Calculated properties

crystal, space group, method, remark, result
tetragonal Nb4MoAl, P4/mmm, HISS, -, DOS near EF (about ±0.2 eV) 0.487 states/eV per atom
tetragonal YLuAl2, P4/mmm, r2SCAN-L, -, "DOS near EF (about ±0.4 eV) 0.422 states/eV per atom; energy of mixing ΔE_mix (reference states: YAl and LuAl, both in space group Pm-3m) 6.002 meV per atom"
monoclinic CaAs2, P2_1/m, PBEsol, -, formation energy per atom -0.75 eV per atom
orthorhombic CaSn3PbS5, Imm2, r2SCAN+rVV10, doubtful: the gap is so narrow that the bands may be inverted, hole effective mass (harmonic mean over directions) 0.151 m₀